DFT results

Crystal & Symmetry & Case & Functional & Result \\
\hline
magnesium cadmium selenide MgCd$_5$Se$_6$ & No. 146 & As on the Se site (site 2 of 4), sublattice concentration 1/12 & PET-OMat-S (machine-learned potential) & substitution energy 1.8 eV \\
ScPd4Au & Cmmm & (100) surface, 8.0 Å film & MVS & work function 4.4 eV \\